compound	system	functional	remark	result
bare Ru(0001)	reaction HfCp(NMe2)3 → Hf(C5H5)(NMe2)2* + NMe2* (HfCp(NMe2)3 = (cyclopentadienyl)tris(dimethylamido)hafnium) at a full inhibitor layer of benzaldehyde (bound by benzaldehyde → C7H5O* + ½ H2; 2.5 per nm²), 1.57 nm² cell	rev-vdW-DF2//r²SCAN+rVV10	not checked against measurements; the inhibitors move aside, over an unknown barrier	E(adsorbed products) − E(separated reactants) 1.68 eV
surface step CH₃CC* + O* → CH₂CC* + OH* on the (321) face of molybdenum	-	optB88-vdW//rev-vdW-DF2	not checked against measurements	ΔE_r (each adsorbed species calculated separately) 0.55 eV